DFT results

DFT-HSE06 run on a-Si21.4La8.9Al5.4O64.3 (remark: a learned potential made the glass) finished: calculated E_g including tail states = 5.75 eV
DFT-HSE06 run on a-Si25.8Al11.5Y2.4O36.2N24.1 (remark: a learned potential made the glass) finished: calculated E_g including tail states = 4.66 eV
DFT-HSE06 run on a-Si34.1Y2.6O46.3N17.1 (remark: a learned potential made the glass) finished: calculated E_g including tail states = 4.78 eV
DFT-HSE06 run on a-Si15.5Sr14.3Al6Sc4O60.2 (remark: a learned potential made the glass) finished: calculated E_g including tail states = 5.26 eV
DFT-HSE06 run on a-Si21Sc10.7Mg5.2O63.2 (remark: a learned potential made the glass) finished: calculated E_g including tail states = 5.61 eV